Simulation summary

delta-tungstic oxide by rev-vdW-DF2 (remark: not checked against measurements; has imaginary modes) -> harmonic enthalpy of formation at 298 K (from solid W and O2 gas at 1 bar) -2.260 eV/atom
Rh2P (dirhodium phosphide) (space group Fm-3m) by rev-vdW-DF2 (remark: not checked against measurements) -> harmonic enthalpy of formation at 298 K (from solid Rh and black phosphorus) -0.720 eV/atom
V6O13 (hexavanadium tridecaoxide) (space group C2/m) by rev-vdW-DF2 (remark: not checked against measurements; its phonons are doubtful; open d shells are described poorly without a U) -> harmonic enthalpy of formation at 298 K (from solid V and O2 gas at 1 bar) -2.476 eV/atom
Rh7B3 (space group P63mc) by RPBE//rev-vdW-DF2 (remark: not checked against measurements) -> harmonic enthalpy of formation at 298 K -0.266 eV/atom
NbP2 (niobium diphosphide) (space group C2/m) by optB88-vdW//rev-vdW-DF2 (remark: not checked against measurements) -> harmonic enthalpy of formation at 298 K (from solid Nb and black phosphorus) -0.710 eV/atom
TaH2 (space group Fm-3m) by optB88-vdW//rev-vdW-DF2 (remark: not checked against measurements) -> harmonic enthalpy of formation at 298 K (from solid Ta and H2 gas at 1 bar) -0.061 eV/atom
WOCl4 (tungsten tetrachloride oxide) (space group I4) by r2SCAN+rVV10//rev-vdW-DF2 (remark: not checked against measurements; has imaginary modes) -> harmonic enthalpy of formation at 298 K (from solid W and O2 gas at 1 bar and Cl2 gas at 1 bar) -1.420 eV/atom
Rh2Zn11 (space group I-43m) by RPBE//rev-vdW-DF2 (remark: not checked against measurements) -> harmonic enthalpy of formation at 298 K -0.239 eV/atom
PdP3 (palladium triphosphide) (space group Im-3) by rev-vdW-DF2 (remark: not checked against measurements; counts from a falsely ferromagnetic state of an element) -> harmonic enthalpy of formation at 298 K (from solid Pd and black phosphorus) -0.277 eV/atom
C14 ZrAl2 (space group P63/mmc) by optB88-vdW//rev-vdW-DF2 -> harmonic enthalpy of formation at 298 K -0.533 eV/atom
monoclinic hafnium fluoride by rev-vdW-DF2 (remark: not checked against measurements; has imaginary modes) -> harmonic enthalpy of formation at 298 K (from solid Hf and F2 gas at 1 bar) -3.831 eV/atom
Ti3O (space group P-31c) by RPBE//rev-vdW-DF2 (remark: not checked against measurements) -> harmonic enthalpy of formation at 298 K (from solid Ti and O2 gas at 1 bar) -1.285 eV/atom
Mo8O23 (space group P2/c) by r2SCAN+rVV10//rev-vdW-DF2 (remark: not checked against measurements; its phonons are doubtful) -> harmonic enthalpy of formation at 298 K (from solid Mo and O2 gas at 1 bar) -2.096 eV/atom
MgCu2-type ZrZn2 by rev-vdW-DF2 (remark: not checked against measurements) -> harmonic enthalpy of formation at 298 K -0.303 eV/atom
PdAl2 (space group Fm-3m) by RPBE//rev-vdW-DF2 (remark: counts from a falsely ferromagnetic state of an element) -> harmonic enthalpy of formation at 298 K -0.597 eV/atom
Nb12O29 (space group C2/m) by rev-vdW-DF2 (remark: not checked against measurements; has imaginary modes; open d shells are described poorly without a U) -> harmonic enthalpy of formation at 298 K (from solid Nb and O2 gas at 1 bar) -2.773 eV/atom
Magnéli phase Ti6O11 by optB88-vdW//rev-vdW-DF2 (remark: not checked against measurements; has imaginary modes; its phonons are doubtful; open d shells are described poorly without a U) -> harmonic enthalpy of formation at 298 K (from solid Ti and O2 gas at 1 bar) -3.269 eV/atom
monoclinic Pt3Si by rev-vdW-DF2 -> harmonic enthalpy of formation at 298 K -0.496 eV/atom